trigonal Cr<sub>5</sub>Po<sub>2</sub>Te<sub>6</sub> [No. 164] was studied in r2SCAN, where its net magnetization equals 1.12 μB per atom.

rhombohedral Ba<sub>3</sub>(AsO<sub>4</sub>)<sub>2</sub> [No. 166] was studied in r2SCANh, where its net magnetization equals 0.00 μB per atom.

rhombohedral MnCo<sub>2</sub>CuInSi [No. 160] was studied in r2SCAN (remark: the magnetic order is undecided), where its net magnetization equals 0.00 μB per atom.

tetragonal Ag<sub>5</sub>Au<sub>3</sub>Te<sub>4</sub> [No. 80] was studied in r2SCAN+rVV10, where its net magnetization equals 0.00 μB per atom.

LuAl3O6 [P4/nmm] was studied in r2SCAN, where its net magnetization equals 0.00 μB per atom.

Within r2SCAN, hexagonal Ti<sub>2</sub>B<sub>2</sub>C [No. 194] is found to have a net magnetization of 0.00 μB per atom.

trigonal Cu<sub>2</sub>NiIn [No. 156] was studied in r2SCAN, where its net magnetization equals 0.00 μB per atom.

triclinic CsFe<sub>4</sub>S<sub>8</sub> [No. 1] was studied in r2SCAN, where its net magnetization equals 0.01 μB per atom.

Within r2SCAN, SrIn2GeO6 [P21/c] is found to have a net magnetization of 0.00 μB per atom.

Within r2SCAN+rVV10, cubic NiIr<sub>2</sub>S<sub>4</sub> [No. 227] is found to have a net magnetization of 0.00 μB per atom.

tetragonal LiBe<sub>2</sub>AlO<sub>4</sub> [No. 82] was studied in r2SCAN, where its net magnetization equals 0.00 μB per atom.

Within r2SCAN+U, rhombohedral Cr<sub>5</sub>O<sub>12</sub> [No. 148] is found to have a net magnetization of 0.00 μB per atom.

LaFeC2 [Cc] was studied in r2SCAN, where its net magnetization equals 0.00 μB per atom.

Within r2SCAN+U, Li2NiAlCrO5 [R3m] is found to have a net magnetization of 0.20 μB per atom.

orthorhombic FeScSe<sub>3</sub> [No. 67] was studied in r2SCAN+rVV10, where its net magnetization equals 0.00 μB per atom.

Within r2SCAN+rVV10, trigonal Co<sub>3</sub>TiS<sub>5</sub> [No. 164] is found to have a net magnetization of 0.00 μB per atom.

Within r2SCAN, Zn2AuInO4 [P63/mmc] is found to have a net magnetization of 0.00 μB per atom.

Within r2SCAN+rVV10, tetragonal Zr<sub>5</sub>GaBi<sub>2</sub> [No. 123] is found to have a net magnetization of 0.00 μB per atom.

Within HSE06, ZrTa2O6 [Pbcn] is found to have a net magnetization of 0.00 μB per atom.

tetragonal Al<sub>2</sub>BiSb [No. 115] was studied in r2SCAN+rVV10, where its net magnetization equals 0.00 μB per atom.

Within r2SCAN, monoclinic MgTa<sub>2</sub>O<sub>5</sub> [No. 12] (remark: the magnetic order is undecided) is found to have a net magnetization of 0.12 μB per atom.

cristobalite-type BAsO<sub>4</sub> was studied in r2SCAN+rVV10, where its net magnetization equals 0.00 μB per atom.

Ba3Ni2O6 [I4/mmm] was studied in r2SCAN (remark: the magnetic order is undecided), where its net magnetization equals 0.00 μB per atom.

trigonal ScMg<sub>2</sub>Si<sub>2</sub> [No. 164] was studied in r2SCAN, where its net magnetization equals 0.00 μB per atom.

monoclinic Re<sub>2</sub>Ru<sub>3</sub>Os<sub>2</sub>Ir<sub>5</sub> [No. 6] was studied in r2SCAN, where its net magnetization equals 0.00 μB per atom.

Within r2SCAN, Co4Ni4Pd [Cmcm] is found to have a net magnetization of 1.20 μB per atom.

orthorhombic V<sub>5</sub>Mn<sub>2</sub>Zn<sub>3</sub> [No. 25] was studied in r2SCAN (remark: the magnetic order is undecided), where its net magnetization equals 0.04 μB per atom.

monoclinic PdRuO<sub>2</sub> [No. 11] was studied in r2SCAN, where its net magnetization equals 0.00 μB per atom.

Within r2SCAN+rVV10, trigonal NiHf<sub>2</sub>Te<sub>2</sub> [No. 164] is found to have a net magnetization of 0.00 μB per atom.

Within r2SCAN+U, orthorhombic Ni<sub>2</sub>Ga<sub>2</sub>O<sub>5</sub> [No. 24] (remark: the magnetic order is undecided) is found to have a net magnetization of 0.00 μB per atom.

monoclinic MoCoPd<sub>3</sub>P<sub>5</sub> [No. 3] was studied in r2SCAN+rVV10, where its net magnetization equals 0.00 μB per atom.

Within r2SCAN, tetragonal SiTe<sub>3</sub> [No. 76] is found to have a net magnetization of 0.00 μB per atom.